1. RuTlTeO6 (P312), (11-20) surface, 7.9 Å film: HISS (remark: doubtful) theoretical E_gap 0.34 eV